First-principles data

crystal; case; functional; density of states within about 0.4 eV of the Fermi level [states/eV per atom]
Ta3AlC2 MAX phase; W dopant on a Ta site (6-fold site), 5.56% W doping; MS2; 0.216
S3 Se1 Sn1 W1; nanosheet; LDA; 0.351